First-principles data

compound	space group	theory	volume [A^3/atom]
Eu3Au2	R-3, #148	r2SCAN	29.7